Computed values

Calculations on orthorhombic ZrPdAu2 in Pmmn, No. 59 with r²SCAN yield a spectral reflectance R(λ) at 450 nm of 49 %, a spectral reflectance R(λ) at 550 nm of 45 %, a spectral reflectance R(λ) at 633 nm of 48 % and a spectral reflectance R(λ) at 650 nm of 49 %.
With r²SCAN+rVV10, we obtain for Rb2GeSe3 in C2/m a convex hull distance ΔE_hull of 0.0 meV atom⁻¹, an E_coh of 3.33 eV atom⁻¹ and a ρ of 3.96 g/cc.